Compound & Symmetry & Theory & Remark & Energy relative to the Cm ordering with 100% unlike pairs [meV/atom] \\
\hline
Ag$_2$CuAl & #10 & PBEsol & doubtful & 12.70 \\